Calculated properties

crystal	space group	case	theory	result
Rb$_{3}$PaSe$_{4}$	Cmmm	-	r2SCAN+rVV10	mean atomic volume 34.7 Å^3/atom
Ti6IrZn	Pm-3	(221) surface	r²SCAN	surface energy σ 2.13 J/m^2
Sc3Ag	Imma	-	r²SCAN	net magnetic moment μ 0.00 μB/atom
Ba$_{8}$Nb$_{7}$ReO$_{28}$	Cm	-	r²SCAN	volumetric mass density 4.48 g cm⁻³; ΔE vs. competing phases 114 meV atom⁻¹; cohesive energy E$_{c}$ 6.34 eV atom⁻¹
NaGdPd$_{6}$O$_{8}$	Pm$\bar{3}$	-	r²SCAN	volumetric mass density 8.21 g cm⁻³; ΔE vs. competing phases -33 meV atom⁻¹; cohesive energy E$_{c}$ 4.52 eV atom⁻¹; density of states at the Fermi level 0.14 per eV per atom
Mg$_{24}$Al$_{15}$SbN$_{32}$	P1	no spin	r2SCANh	ΔE$_{f}$ -1.06 eV atom⁻¹
SrCu$_{2}$O$_{4}$	I4$_{1}$/a	-	r²SCAN	rigidity modulus 48 GPa; elastic modulus (E) 126 GPa
PtGe$_{15}$Te$_{8}$Se$_{8}$	P1	-	r2SCANh	calculated E$_{gap}$ 0.60 eV